Calculated properties

According to r²SCAN molecular dynamics, one impact of a neutral 6.8 eV Xe atom on clean (111)-oriented platinum surface (projectile launched 30° from the normal, aimed to miss one top-layer platinum atom by 1.11 Å and another by 1.77 Å, 0 K substrate) (remark: not checked against measurements; one trajectory, not a mean) has a kinetic energy of the reflected Xe of 1.89 eV, a share of its energy that the reflected Xe keeps of 27.8 %, an exit angle of the reflected Xe (from the normal) of 34 degrees and a scattering angle of the reflected Xe (from its incident direction) of 117 degrees.